DFT results

TaZr2C (P63/mmc), v_C^{×} defect, 32-atom cell
functional: PBEsol
density of states N(E) averaged over approximately EF ± 0.4 eV: 0.831 states/eV per atom

SnIn3 (I4/mmm)
functional: r2SCAN
density of states N(E) averaged over approximately EF ± 0.4 eV: 0.447 states/eV per atom

Al6ThLu (P-6m2), B_i^{×} defect, 24-atom cell
functional: r2SCAN+SOC
density of states N(E) averaged over approximately EF ± 0.4 eV: 0.360 states/eV per atom

Mn2NH (R-3m), v_H^{×} defect, 28-atom cell
functional: r2SCAN
density of states N(E) averaged over approximately EF ± 0.4 eV: 0.498 states/eV per atom
spin polarization around the Fermi energy: 5.88 %
net spin magnetic moment per cell: 40.24 μ_B
maximum local spin moment: 2.726 μ_B

ditungsten boride (I4/mcm)
functional: LDA
density of states N(E) averaged over approximately EF ± 0.4 eV: 0.547 states/eV per atom

ordered In0.75Ga0.25Sb (P3m1), Te_Sb defect (site 3 of 4), 25% Te
functional: PBE+D3
density of states N(E) averaged over approximately EF ± 0.4 eV: 0.219 states/eV per atom

C11b molybdenum disilicide
functional: LDA
density of states N(E) averaged over approximately EF ± 0.4 eV: 0.122 states/eV per atom

ordered Si0.5Sn0.5 (P3m1), Bi_Sn defect (next to 3 Si and 1 Sn), 1 in 12
functional: revPBE
density of states N(E) averaged over approximately EF ± 0.4 eV: 0.239 states/eV per atom

TiScN2 (P3m1), S_N defect (site 1 of 6), 16.7% S
functional: MS2
density of states N(E) averaged over approximately EF ± 0.4 eV: 0.306 states/eV per atom

zirconium carbosulfide MAX phase (P63/mmc)
functional: PBEsol
density of states N(E) averaged over approximately EF ± 0.4 eV: 0.225 states/eV per atom

VNbTa2Ti2C6 (Amm2), Va_C^{×} defect (site 2 of 6), 24-atom cell
functional: PBEsol
remark: doubtful: it relaxed to a cell whose proportions differ from the given one's by over 8%
density of states N(E) averaged over approximately EF ± 0.4 eV: 0.360 states/eV per atom

Ti2NbHfO8 (Cmm2)
functional: PBEsol
remark: doubtful
density of states N(E) averaged over approximately EF ± 0.4 eV: 0.345 states/eV per atom
spin polarization around the Fermi energy: 37.96 %

Ta2W2Mo2As5P (Cm)
functional: RPBE
density of states N(E) averaged over approximately EF ± 0.4 eV: 0.449 states/eV per atom

Ge4Si3C (R3m), v_Ge^{×} defect (site 4 of 4), 32-atom cell
functional: PBEsol
density of states N(E) averaged over approximately EF ± 0.4 eV: 0.232 states/eV per atom

ordered Ge0.5SiSn0.5C (P3m1)
functional: PBE
density of states N(E) averaged over approximately EF ± 0.4 eV: 0.128 states/eV per atom

perovskite-type Rh3LaB, N_B defect, 1 in 8
functional: r2SCAN
remark: doubtful
density of states N(E) averaged over approximately EF ± 0.4 eV: 0.458 states/eV per atom